First-principles data

When the Ag(N2)⁺ + Cl dissociation pathway of isolated AgCl(N2)⁺ is calculated with ωB97M-V//ωB97X-D3(BJ) (remark: not checked against measurements), the fragmentation energy at 0 K is 0.79 eV.

We ran harmonic transition-state theory on rev-vdW-DF2 on the decomposition of surface-bound BH2Cl to surface-bound BH2 and chlorine adatom on Mo(111) (remark: this method missed its lab check on barriers) and found that its log10 k_f(200 °C) in s⁻¹ is 12.7, its log10 k_f(300 °C) in s⁻¹ is 12.8, its log10 k_f(400 °C) in s⁻¹ is 12.8, its log10 of the reverse reaction rate per site in s⁻¹ at unit coverages and 300 °C is 2.2 and its log10 of the reaction probability per gas-surface collision at 300 °C is 0.0.

We ran ωB97M-V//ωB97X-D3(BJ) on the gas-phase dissociation SnMe3(iPr) → SnMe3 + iPr (remark: not checked against measurements) and found that its BDE at 0 K is 2.65 eV.

We ran r2SCAN+rVV10//rev-vdW-DF2 on the elementary step Al(CH3)Cl2* → Al(CH3)Cl* + Cl* at the Al/Co-terminated (110) surface of CoAl (remark: the same calculation in rev-vdW-DF2 missed its lab check; the saddle is mainly another motion than the bond's breaking; the slab's lower magnetic state isn't used; the top lies below the separated reactants or products) and found that its reaction barrier measured from the adsorbed reactant is -0.03 eV and its E_a,app (from the gas-phase reactant) is -1.92 eV.

When an added C atom (bonded to 1 C at 1.42 Å and 3 Si at 1.80 to 1.94 Å; 3.1 Å into the 4H-SiC from the interface at the Si face (0001) of 4H-SiC) at interstitial C (charge -1; spin moment 1 μB; 3.1 Å into the 4H-SiC from the interface at the Si face (0001) of 4H-SiC) in a stack of 4H-SiC/SiO2 heterostructure formed on the polar faces is calculated with PBEsol ΔSCF on HSE06 geometries (remark: atoms' shifts narrowly missed their lab check; one small model of the interface; the mean of any spin-split line), the ΔE_B(C 1s) relative to the mean E_B inside the 4H-SiC without the defect is -1.04 eV.

When samarium-doped tetragonal HfO2 (space group P42/nmc) with Sm on 6.25% of its cation sites and compensating vacancies on 1.56% of its O sites (stress-free, one quasi-random Hf30Sm2O63 cell) is calculated with HSE06 on r2SCAN+rVV10 geometries (remark: the same calculation in r2SCAN+rVV10 missed its lab check; the tetragonal cell is distorted, and is tetragonal only on average), the E − E_Pca2_1 is 35.2 meV per formula unit.

When wurtzite Ga0.75Sc0.25N with Y on 4.17% of the cation sites (stress-free, one quasi-random Ga34Sc12Y2N48 cell, uniform polarization reversal through the layered hexagonal structure) is calculated with DFT (LDA), the P_s along c (ΔP/2) is 119.4 μC/cm².

When a fully strained (unrelaxed in-plane) epitaxial Zr layer on Ta(100) is calculated with r2SCAN+rVV10, the ε_xx = ε_yy relative to fcc (100) at equal atomic volume (positive = tension) is 2.8 %.

When the gas-phase dissociation SiMeCl3 → SiCl3 + CH3 is calculated with PBE0-D3(BJ)//ωB97X-D3(BJ) (remark: not checked against measurements), the BDE at 0 K is 3.86 eV.

When a nearest-neighbor P_Si–B_Si pair in beta-trisilicon tetranitride (charge -1, spin 1/2, about C1 symmetry) is calculated with r2SCAN on HSE06 geometries (remark: this charge is never the stable one), the total boron spin population is 0.06 electrons, the total nitrogen spin population is 0.36 electrons, the total phosphorus spin population is 0.36 electrons and the total silicon spin population is 0.22 electrons.

When the gas-phase dissociation InMe2I → InMe2 + I is calculated with r2SCAN-D4//ωB97X-D3(BJ) (remark: not checked against measurements), the BDE at 0 K is 3.15 eV.

When the V_Hf defect in HfAl (Cmcm) is calculated with DFT-r2SCAN (remark: not checked against measurements; uses lower magnetic states in which it wasn't relaxed), the migration volume along a is 2.0 Å^3, the ν_0 (Vineyard), a-axis hop is 7.4 THz and the magnitude of the unstable-mode frequency at the saddle point along the a direction is 1.7 THz.